DFT results

We ran r2SCAN+rVV10 on a bilayer of GaSe-type GaInS2 (S-In-Ga-S from the bottom) on GaSe with its upper layer shifted 5/6 of the cell's long diagonal from AbbA AccA stacking (sites lettered from the bottom, anions in capitals, strained to a common lattice, AbbA BaaB is at 1/3) (remark: not checked against measurements) and found that its energy relative to AbbA BaaB stacking is 43.99 meV per unit cell, its interlayer spacing between the facing atomic planes is 3.562 Å and its electrostatic potential step (vacuum above minus below) is 337.3 mV.
We ran PBEsol ΔSCF on r2SCAN geometries on the (H$_{\mathrm{i}}$–F$_{\mathrm{O}}$) defect complex in romarchite (SnO) (charge 0, atom: Sn with 1 H at 1.93 Å and 3 O at 2.23 to 2.26 Å, 1.9 Å from the defect) (remark: such values missed their lab check, which had only other elements) and found that its core-level Sn 3d binding-energy shift (relative to the perfect crystal) is -0.27 eV.
We ran RPBE on an O interstitial at the coincidence-lattice interface between tetragonal-phase MoSi$_{2}$(110) and Ru(0001) (one solute atom per 1.24 nm², matched at 7:19 surface cells, rotated by 4.2°, Ru strained by 1.6% and 1.3%) (remark: the same calculation in r2SCAN missed its lab check; an idealized interface, with no sites tried inside the Ru; the conductor would break within itself first) and found that its Rice-Wang change in the work of separation per solute atom (negative if embrittling) (solute on the MoSi2 fracture surface) is -2.92 eV.
When the reaction O-H* + Si(OMe)4 + NH3 → O-Si(OMe)3* + MeOH + NH3 (first ligand exchange) on (101)-oriented alpha-cristobalite SiO$_{2}$ with a silanol number of 4.9 OH/nm2 (all single silanols) (1.63 nm² cell) is calculated with r2SCAN+rVV10 (remark: this method missed its lab check on barriers; a lower path may exist), the activation barrier (from the adsorbed state) is 0.61 eV, the transition-state energy (relative to the separated reactants) is -1.16 eV, the reverse barrier (from the adsorbed products) is 0.63 eV and the overall barrier (largest rise from any state to a later one, desorption included) is 1.18 eV.
We ran r2SCAN on HSE06 geometries on a Co$_{\mathrm{Al}}$ center in aluminum nitride AlN (charge -1, spin 3/2, about C3v symmetry, nucleus: Co with 4 N at 2.02 to 2.03 Å, part of the defect and with the most spin) (remark: not checked against measurements) and found that its quadrupole coupling eQVzz/h of ⁵⁹Co is -7.88 MHz.
We ran HSE06 on r2SCAN geometries on a Zn atom (bonded to 4 O; 3.59 Å from the defect) at an O vacancy holding one H (charge +1; as H on metal; the missing O was bonded to 2 In and 2 Zn; nearest metals Zn at 1.7 Å, In at 2.0 Å, In at 2.6 Å, Zn at 2.8 Å and Zn at 3.0 Å) in In-Ga-Zn oxide (amorphous, 5:1:6 metal atomic ratio) (remark: such values missed their lab check; a learned potential made the glass) and found that its quadrupole coupling C_Q of ⁶⁷Zn is 17.6 MHz.
We ran r²SCAN on cubic SrTiO3 (Pm-3m) with Ta on 12.5% of the Ti sites (2.1×10²¹ cm⁻³) (periodic array of neutral dopants, at the undoped r2SCAN lattice, no spin-orbit coupling) (remark: not checked against measurements; forms that distort the whole host were lower) and found that its number of free electrons per dopant is 1.
We ran r²SCAN on an In atom (bonded to 6 O; 3.25 Å from the defect) at an O vacancy holding one H (charge +1; as H on metal; the missing O was bonded to 4 In; nearest metals In at 2.0 Å, In at 2.4 Å, In at 2.5 Å, In at 2.7 Å and Zn at 3.1 Å) in amorphous In-Zn oxide (In:Zn = 5:1) (remark: not checked against measurements; a learned potential made the glass; without the cell's charged background, about 0.2 eV higher per unit of positive charge; with the core hole its sign may differ) and found that its initial-state In 1s binding-energy shift (relative to its element's mean in the defect-free film) is 0.67 eV and its initial-state In 1s binding-energy shift (relative to the same atom without the defect) is 0.10 eV.
When interstitial P in Ta2N (P-31m) (most stable site, P takes a site of N and pushes that atom out, P next to 6 Ta, host N displaced off the lattice sites, P taken from PH3 with release of H2) is calculated with r2SCAN+rVV10 on rescaled r2SCAN geometries (remark: not checked against measurements; the lowest interstitial has a host atom off its site, which may take a high barrier to reach; in the undisturbed crystal it would dissolve less, bind to vacancies more strongly and perhaps move faster), the solution energy (without zero-point energy) is 2.18 eV and the solution energy (with zero-point energy from r2SCAN) is 2.03 eV.
When germanium (space group Fd-3m) with a substitutional vanadium concentration of 1.4×10²¹ atoms/cm³ (3.12 at.%) (periodic array of neutral dopants, at the undoped r2SCAN lattice, conduction band edge taken at L) is calculated with r²SCAN (remark: not checked against measurements), the change from spin-orbit coupling in the Fermi level's depth in the band (undoped host with as many holes in rigid bands) is 0.092 eV.
We ran HSE06 on r2SCAN geometries on an O atom (bonded to 3 In and 1 Zn; 3.07 Å from the defect) at an O vacancy (charge +2; the missing O was bonded to 2 In and 2 Zn; nearest metals Zn at 1.8 Å, In at 2.6 Å, Zn at 2.6 Å, In at 2.7 Å and In at 3.4 Å) in In-Ga-Zn oxide (amorphous, 2:1:3 metal atomic ratio) (remark: such values missed their lab check; a learned potential made the glass; includes a lasting rearrangement of the glass) and found that its quadrupole coupling C_Q of ¹⁷O is -2.83 MHz.
When the reaction Hf-O + CH3OH → Hf-OCH3 + H-O of one molecule with one Hf-O bond in vitreous HfSiO$_{4}$ (at one 2 Å bond picked for a low transition state, with the attacked Hf bonded to 6 O, and the leaving O to 1 Si and 1 Hf at an angle of 164° to the bond) is calculated with transition-state theory on r2SCAN+rVV10 (remark: not checked against measurements; a learned potential made the glass; other bonds change too; includes the molecule's move from another atom, where it may react more easily; no tunnelling or back reaction), the log10 of the prefactor in s⁻¹ (including the zero-point term, 25 °C) is 14.9, the log10 of the prefactor in s⁻¹ (including the zero-point term, 400 °C) is 13.8 and the log10 of the prefactor in s⁻¹ (including the zero-point term, 900 °C) is 13.5.